Computed values

PbSe₂ (P-3m1); r2SCAN+rVV10; net magnetization: 0.0 μB/atom
BaBe(CN2)2 (Pnma); HSE06, on the structure from r2SCAN+rVV10; ε_∞ (HSE06): 3.32
TlOsOBr₄ (C2/m); the Boltzmann equation for a metal (r2SCAN, scaled by Ziman's formula, with PBEsol's spin-orbit correction); Ziman resistivity ρ_e-ph at T = 77 K (r²SCAN plus SOC correction, if any): 14.34 μΩ cm
ZnAl₆Si₂ (C2/m); r2SCAN meta-GGA; phonon-limited resistivity at 300 K along the most conductive direction (r2SCAN): 7.09 μΩ cm; r2SCAN electrical resistivity anisotropy ratio (max/min): 1.14; phonon-limited resistivity at 77 K from the Ziman formula (r2SCAN): 0.99 μΩ cm; r2SCAN phonon-limited TCR at 300 K: 0.376 % per K; electron transport lifetime τ_tr at 300 K (Drude model, r2SCAN): 6.5 fs; r2SCAN plasma frequency: 10.08 eV
CoBO₃ (Ama2); r2SCAN meta-GGA; thermal-conductivity-weighted median phonon mean free path at 300 K from r2SCAN BTE calculations: 68.1 nm; four-phonon scattering rate of heat-carrying phonons normalized to their total rate at 300 K (Boltzmann equation, r2SCAN functional): 6.4 %
TiMo2C2 (R-3m); a calculation of the electrons' pair interaction (RPA screening on LDA's bands); electron-electron repulsion parameter μ: 0.29
(NO)(PF₆) (Cm), (11-1) facet; r2SCAN+rVV10; specific surface energy: 0.2 J m⁻²
Bi₆Ti₃O₁₄Te (Pnc2); r2SCAN with the gap of HSE06, with independent particles; film k at 248 nm: 1.66; thin-film refractive index (n) at λ = 248 nm: 3.14
Li₆RhH₈ (Fm-3m); DFT (PBEsol); E_f: -0.4 eV/atom
Sr₄SnTe₅ (R-3m); r2SCAN+rVV10; net magnetization: 0.0 μB/atom
Ruddlesden-Popper Ba₂RuO₄; r2SCAN meta-GGA (remark: the magnetic order is undecided); net magnetization: 0.3 μB/atom
Sc₂In₈O₁₁ (I4/m); r2SCAN meta-GGA; shear modulus μ: 29 GPa; Young's modulus of elasticity: 80 GPa